Simulation summary

Crystal & Symmetry & Functional & Remark & Result & expt. \\
\hline
Sc4Ru7As6 (scandium ruthenium arsenide) & Im-3m & r2SCAN meta-GGA & the magnetic order is undecided & largest atomic magnetic moment 0.09 μB; magnetization 0.02 T; Fermi-level spin polarization magnitude 23 %; energy advantage of parallel spin alignment over the best alternative arrangement 0.0 meV per magnetic atom & - \\
NaCrBr3 (sodium chromium bromide) & Pnma & HSE06+D3 & - & theoretical band gap 2.08 eV & - \\
NaPd intermetallic & P-6m2 & r2SCAN meta-GGA & - & net spin moment 0.00 μ_B/atom & - \\
PbB2O3F2 & P31m & HSE06 hybrid DFT & - & theoretical minimum direct energy gap 7.03 eV & - \\
PrLuSe3 (praseodymium lutetium selenide) & Cmcm & r²SCAN+rVV10 & 4f moments left out & net spin moment 0.00 μ_B/atom & - \\
K3PbSb3 (potassium lead antimonide) & Cm & r²SCAN+rVV10 & - & net spin moment 0.00 μ_B/atom & - \\
ordered Ba0.5Ca0.5Cl2 & C2/c & PBEsol, quasi-harmonic to first order & - & average linear thermal expansion coefficient at 300 K (PBEsol) 20.5 ppm/°C; average Grüneisen parameter at 300 K (PBEsol) 1.24 & - \\
KCuCoSe2 (potassium copper cobalt selenide) & Cccm & DFT (PBE) & - & ρ_calc 4.90 g/cm³; energy relative to competing phases 33 meV atom⁻¹; atomization energy per atom 3.42 eV per atom; Fermi-level density of states 0.89 per eV per atom & - \\
Sc2Ni3Si (scandium nickel silicide) & P6_3/mmc & DFT (PBE) & - & rigidity modulus 76 GPa; Young's modulus of elasticity 193 GPa & - \\
GdNb3Mo2H4 & P4/mmm & r2SCAN meta-GGA & - & largest atomic magnetic moment 6.86 μB; magnetization 0.66 T; Fermi-level spin polarization magnitude 11 %; energy advantage of parallel spin alignment over the best alternative arrangement 0.0 meV per magnetic atom & - \\
cubic perovskite cesium strontium chloride & - & r²SCAN+rVV10 & - & atomic volume 35.6 Å³/atom & - \\
Mg2AsN3 & Cmc2_1 & DD-RSH-CAM with spin-orbit coupling & - & theoretical lowest direct band-to-band transition energy minus band gap in DD-RSH-CAM 0.07 eV & - \\
BaCu4O3 (barium copper oxide) & I-4 & r2SCAN meta-GGA & - & atomic volume 16.2 Å³/atom & - \\
tulameenite (CuPt2Fe) & - & r²SCAN+rVV10 & - & ρ_calc 15.64 g/cm³; energy relative to competing phases 21 meV atom⁻¹; atomization energy per atom 5.62 eV per atom; Fermi-level density of states 0.28 per eV per atom & density = 14.9 g/cm³ (tulameenite) \\
Y2FeIr3 & P63/mmc & r2SCAN meta-GGA & - & largest atomic magnetic moment 3.10 μB; magnetization 0.00 T; Fermi-level spin polarization magnitude 0.0 %; energy advantage of parallel spin alignment over the best alternative arrangement -56.2 meV per magnetic atom & - \\
USbAs & P4/nmm & DFT (PBE) & - & ρ_calc 10.03 g/cm³; energy relative to competing phases 10 meV atom⁻¹; atomization energy per atom 4.48 eV per atom; Fermi-level density of states 2.15 per eV per atom & density = 9.9 g/cm³ (Cu2Sb type, X-ray density, X-ray diffraction) \\